Calculated properties

| formula | symmetry | case | functional | remark | result |
|---|---|---|---|---|---|
| hydroxylated m-HfO₂(1̄11) with 2.3 terminal and 2.3 bridging OH groups per nm² | - | band of the O-H stretch of weakly hydrogen-bonded OH bonded to Hf (the higher in wavenumber of 2 such; one mode per cell) at the reacting site after the step O-H* + HfI4 → O-HfI3* + HI, supercell cross-section 1.3 nm² | r²SCAN+rVV10 | such values missed their lab check in r2SCAN+rVV10; the product may have lower forms | harmonic vibrational frequency 3756 cm^-1; harmonic wavenumber after deuteration (H → D) 2734 cm^-1 |
| a-InGaZnO₄ (low density, 5.53 g/cc) | - | 10 O atoms (those within 4 Å of the defect) at an O vacancy (charge +2; the missing O was bonded to 3 In and 1 Ga; nearest metals In at 1.7 Å, Ga at 2.5 Å, In at 2.5 Å, In at 2.6 Å and Zn at 3.0 Å) | DFT-r2SCAN | not checked against measurements; a learned potential made the glass; includes a lasting rearrangement of the glass; without the cell's charged background, about 0.2 eV higher per unit of positive charge | average O 1s XPS binding-energy shift (initial-state approximation, referenced to the same atoms without the defect) 0.10 eV |
| initially clean Mo(100) after adsorption of 2.5 S atoms per nm² | - | reaction 1/2 S2(g) → S(surface), 0.79 nm^2 surface supercell | rev-vdW-DF2//r²SCAN+rVV10 | r2SCAN+rVV10 missed its lab check; r2SCAN+rVV10's magnetism here may be an artefact | integral reaction energy at this coverage, averaged from zero coverage -4.36 eV; avg. reaction energy, initial coverage 1.3 nm⁻², final coverage as stated -4.52 eV |
| one potassium atom on an unsupported, defect-free monolayer of 1T-HfSe₂ | - | - | rev-vdW-DF2 on r²SCAN+rVV10 geometries | not checked against measurements; may not be converged | energy barrier for passing through the monolayer from the landing site 5.62 eV |
| the gas-phase dissociative ionization e⁻ + PFBr2 → PFBr + Br⁺ + 2 e⁻ | - | - | PBE0-D3(BJ)//ωB97X-D3(BJ) | not checked against measurements | thermochemical reaction threshold ΔE(0 K) 14.52 eV |
| In₃AlAs₄ | P4̄3m | point defect Cr_Al, chemically ordered alloy | DFT-HSE06 | this method missed its lab check | highest thermodynamically stable charge state 1 e; minimum stable charge q_min -1 e |
| the gas-phase reaction BMe2(CH2tBu) → BMe2 + CH2tBu | - | - | PBE0-D3(BJ) | - | initial-state B-C bond length for the ligand that is lost 1.574 angstrom; Σ(Wiberg-Mayer bond orders) to the leaving ligand 1.02; compliance-based force constant of the bond that breaks 353 N/m; QTAIM charge of the leaving ligand in the reactant -0.66 e; non-ZPE-corrected dissociation energy to fragments in their unrelaxed geometries 471 kJ/mol |
| gas-phase dissociation GaMe2(OMe)⁻ → GaMe2⁻ + OCH3 | - | - | ωB97M-V//ωB97X-D3(BJ) | not checked against measurements; the ion is at best metastable | D(0 K) 3.01 eV |
| a-Al₂O₃/a-SiO₂ interface with a nearby oxygen vacancy | - | distance to interface 1 = 4.4 Å, in a-Al₂O₃, Al coordination number 3 | HISS | one site in one model; includes a wider rearrangement of the stack; not converged with the cell's size; a lower structure may be missing; the same calculation in HSE06 missed its lab check | U_eff (q = +1) -0.31 eV |
| HCN adsorbed on Al-terminated Al3Ta(110) | - | - | rev-vdW-DF2 | - | change in zero-point energy upon adsorption 0.04 eV; Bader net charge Q_ads -2.44 e; work function shift on adsorption at 1 adsorbate per 1.4 nm² 0.03 eV; highest unscaled harmonic adsorbate frequency ω_max 2766 cm^-1 |
| fcc iridium (111) junction containing 6.9 nitrogen atoms per square nanometre at the interface | - | from bottom to top, no twist between close-packed directions, aligned leads | DFT-r2SCAN | an idealized interface | net Bader charge of the N normalized to interface area -5.8 e/nm² |
| a-InZnO (In:Zn = 1:1) | - | Zn atom (bonded to 4 O; 2.56 Å from the defect) at interstitial H (charge +1; as a hydroxyl; nearest metals Zn at 2.4 Å, Zn at 2.6 Å, In at 2.6 Å, In at 2.8 Å and In at 3.0 Å) | HSE06 on r²SCAN geometries | such values missed their lab check; a learned potential made the glass; the sign means little, as η is near 1 | ⁶⁷Zn C_Q -30.4 MHz |
| one Cl atom replacing one Al atom 2.3 Å under the Al-terminated (001) face of theta-phase CuAl₂ | - | relaxed Cl position: off-site | r²SCAN+rVV10 on rescaled rev-vdW-DF2 geometries | the same calculation in rev-vdW-DF2 missed its lab check on pure metals; metastable, as a structure with a displaced host atom lies over 1 eV lower | E_f(Cl_Al) vs. HCl(g) − 0.5 H₂(g) and solid Al 2.23 eV; energy of segregation from the corresponding site 4.7 Å deep to this site (negative if favorable) 0.17 eV |
| single gas-phase pair of neutral Ca and Cr atoms | - | lowest unrestricted SCF solution located | scalar-relativistic r²SCAN | spin-contaminated, so the true ground state's may differ | net number of unpaired electrons at 2 Å 4 |
| the aqueous cleavage of the Si-N bond of SiF3-NHSiH3 (a cluster model of silicon nitride) by water (helped by NH3) | - | 3 further explicit waters, etchant at 1 mol/L, associative path | ωB97M-V/SMD//B3LYP-D4 | this method missed its lab check | ΔE_elec of the reactant complex vs. separated reactants -30.8 kJ/mol; electronic energy of intermediate 1 (adduct) referenced to the infinitely separated reactants -61.6 kJ/mol; electronic energy of TS2 (2 H transfers) relative to the separated reactants -50.4 kJ/mol; E_elec rel. to isolated reactants (2nd intermediate, adduct) -115.4 kJ/mol; ΔE(TS3, H transfer) relative to isolated reactants -66.2 kJ/mol; Eel(INT3, adduct) − Eel(separated reactants) -79.8 kJ/mol |
| O-site F in amorphous In-Ga mixed oxide ([In]:[Ga] = 1:1) | - | charge -1, as a fluoride ion, with two electrons trapped near it, with F bonded to Ga at 1.82 Å, Ga at 2.19 Å | DFT-r2SCAN | a learned potential made the glass; the ion has left its site, so it's more like an interstitial near a neutral vacancy | highest harmonic wavenumber of the defect with the host atoms frozen 509 cm^-1; Bader charge of that F -0.80 e |
| aqueous cleavage of the Si-O bond of Si(OH)3-OAs(OH)2 (a cluster model of arsenic-doped oxide) by F⁻ | - | 3 added explicit waters, c(etchant) = 1 mol/L, along the associative path | r²SCAN-D4/SMD//B3LYP-D4 | this method missed its lab check | Gibbs free energy of the reactant complex relative to the separated reactants at 25 °C -0.7 kJ/mol; ΔG of TS1 for Si-F bond formation at 25 °C with respect to the separate reactants 33.3 kJ/mol; free energy ΔG of the reaction intermediate referenced to infinitely separated reactants (adduct, 25 °C) 19.5 kJ/mol; Gibbs free energy change ΔG on going from the separated reactants to the second TS (Si–O scission) at 25 °C 30.7 kJ/mol; product-complex free energy at 25 °C, referenced to the free reactants 7.3 kJ/mol |
| clean AlAs(110) | - | reaction Mg (adatom) + Al (top layer) → Mg (top layer) + Al (adatom) (an adatom's exchange into the top layer), 1.36 nm² cell | transition-state theory on RPBE//r²SCAN+rVV10 | not checked against measurements; its electronic state is in doubt | log10 of the rate constant in s⁻¹ at 400 °C 0.6; log10 of the rate constant in s⁻¹ at 550 °C 2.8; log10 of the rate constant in s⁻¹ at 700 °C 4.3 |
| alpha-quartz SiO₂ | P3₂21 | Fᵢ–Hᵢ, lowest-energy configuration for each charge state | DFT-HSE06 | the supercell may bias an open shell's anisotropy; not checked against measurements | change in charged-state formation energy at EF = VBM, q = +1, hydrostatic ΔV/V = -1.5% 28 meV; formation energy at -2% (001) biaxial strain relative to the unstrained crystal, charge state +1, Fermi level at the valence band maximum -22 meV; strain-induced shift in formation energy for the lowest-energy defect orientation, uniaxial stress along [100], -1% strain, q = +1, EF = E_VBM -17 meV |
| the gas-phase dissociative electron attachment e⁻ + SeH(SMe) → SeH⁻ + SMe | - | - | PBE0-D3(BJ)//ωB97X-D3(BJ) | not checked against measurements | thermochemical reaction threshold ΔE(0 K) 0.28 eV |
| NiAl | Pm-3m | S on Al's site | PBEsol + defect scattering theory | not checked against measurements; another form has nearly the same energy | dilute-limit defect resistivity per at.% 7.40 μΩ cm per at.% |
| substitutional I at a site 4.6 Å below the Ta(110) surface | - | - | rev-vdW-DF2 | - | height of I relative to the top atomic plane of the clean surface -4.60 angstrom; I displacement from the ideal lattice site 0.03 angstrom; shortest I–Ta distance 2.92 angstrom; net charge on iodine (Bader partitioning) -0.78 e; greatest distance moved by a host atom 0.11 angstrom |
| amorphous Ga2O3 | - | 16 non-hydroxyl O atoms (those within 4 Å of the defect) at interstitial H (charge +1; as a hydroxyl; nearest metals Ga at 2.4 Å, Ga at 2.5 Å, Ga at 2.6 Å, Ga at 2.6 Å and Ga at 2.7 Å) | DFT-r2SCAN | not checked against measurements; a learned potential made the glass; without the cell's charged background, about 0.2 eV higher per unit of positive charge | average O 1s XPS binding-energy shift (initial-state approximation, referenced to the same atoms without the defect) 0.13 eV |
| phosphorus at the coherent Rh(111)//Ru(0001) interphase boundary | - | occupying the Rh lattice site 1.1 Å from the boundary plane, 0.75 nm² of interface per impurity atom, 1:1 surface cell coincidence, in-plane misorientation 0°, Ru slab strained by -0.6% and -0.6% | DFT-r2SCAN | not checked against measurements; an idealized interface, with no sites tried inside the Ru | dopant or impurity segregation energy, bulk Rh substitutional site as zero (negative if trapped) 0.30 eV |